Simulation summary

Within hybrid DFT (HSE06), HfO4V in C2/m, #12 is found to have a formation energy per atom of -3.09 eV atom⁻¹. The (201) surface of CaTh3N4 in Cmmm was studied in r2SCAN+rVV10, where its specific surface energy equals 1.21 J/m². The (01-12) surface of NdCo12B6 in R-3m was studied in DFT (r2SCAN), where its specific surface energy equals 2.63 J/m². Within r2SCAN+rVV10, potassium hexaiodotellurate (K2TeI6) in P2_1/c, #14 is found to have a theoretical density of 4.34 g/cm³, a formation energy with respect to competing phases of -33 meV/atom and an energy of cohesion of 2.31 eV atom⁻¹. Within DFT (r2SCAN), the (211) surface of ScV2O4 in I41/amd is found to have a specific surface energy of 1.64 J/m². Sc2GeSe in I41/amd was studied in hybrid DFT (HSE06), where its calculated band gap equals 0.00 eV. Within DFT (r2SCAN), FeNi6Ti in P4/mmm, #123 is found to have a total magnetic moment per atom of 0.66 μB/atom. AgF2Na in R-3m, #166 was studied in AFQMC on cohesion (against r2SCAN), where its AFQMC correction to the cohesive energy equals 0.01 eV atom⁻¹.